Computed values

Q: What does r2SCAN+rVV10 give for Lu₂O₂Se [P6₃/mmc]?
A: The computed minimum direct band gap is 2.41 eV.

Q: What does r2SCAN+U give for a (001)-oriented MgFe₂PdO₆ surface [Pna2₁] (remark: may be polar)?
A: The surface energy per unit area is 1.1 J m-2.

Task: estimate the r2SCAN+U result for LiMoO2 [C2/m].
Answer: E_form -2.1 eV/atom

In experiments on Mo2B (I4/mcm), the superconducting temperature is 4.74 K.
Q: What does isotropic Eliashberg theory in r2SCAN give for Mo₂B [Cmcm] (spin-orbit: if heavy)?
A: The isotropic Eliashberg T_c is 0.4 K.

Q: What does r2SCAN+rVV10 give for a (230)-oriented ZnIn₂GeN₄ surface [Pc] (remark: may be polar)?
A: The surface energy per unit area is 1.8 J m-2.

Task: estimate the G₀W₀@r2SCAN result for ordered Mg₀.₅Zn₀.₅AlSbTe [P2₁].
Answer: computed difference between the direct and fundamental G0W0 band gaps without excitonic effects 0.00 eV

Task: estimate the r2SCAN with the gap of HSE06, with independent particles result for alpha-Mg₃N₂.
Answer: film k at 193 nm 1.36 and film n at 193 nm 2.17

Q: What does r2SCAN, from the optical spectrum give for Mg2CoH6 [Fm-3m]?
A: The intraband plasma energy ħω_p is 3.32 eV.